DFT results

[r2SCAN] amorphous In-Ga oxide (In:Ga = 1:5), Ga atom (bonded to 4 O; 2.27 Å from the defect) at interstitial H (charge -1; as H on metal; nearest metals Ga at 1.5 Å, Ga at 2.3 Å, Ga at 2.9 Å, Ga at 3.3 Å and In at 3.4 Å) (remark: not checked against measurements; a learned potential made the glass; usually not the lowest form at this charge; without the cell's charged background, about 0.2 eV higher per unit of positive charge; with the core hole its sign may differ): initial-state Ga 1s binding-energy shift (relative to its element's mean in the defect-free film) = -0.07 eV, initial-state Ga 1s binding-energy shift (relative to the same atom without the defect) = 0.09 eV